Compound  Symmetry  Functional  Shear modulus [GPa]  Young's modulus [GPa]  Poisson ratio  Density [g/cm³]  Hydrostatic bulk modulus [GPa]  Universal anisotropy index
CaY₂  No. 139  r²SCAN  15.0  38.4  0.28  3.33  29.4  2.4
Ga₂PdPt  No. 4  r²SCAN  62.3  166  0.33  12.4  167  0.01
Al₁₁CaMn  No. 12  r²SCAN  43.8  110  0.26  2.95  75.6  0.21
Rh2IrAl3  P4/mmm  r²SCAN  122  310  0.27  9.99  227  0.03
Fe₃Ga₁₆Y₄  No. 123  r²SCAN  56.6  139  0.23  6.73  85.3  0.08
C₁₄H₂₄F₄N₄Ti  No. 2  r2SCAN+rVV10  6.2  16.4  0.32  1.59  13.9  4.3
Ag₂Br₂Cl  No. 12  r2SCAN+rVV10  10.7  28.8  0.34  5.46  26.1  2.0
MnFeGaO4  Imma  r2SCAN+U  66.3  177  0.34  5.30  179  0.78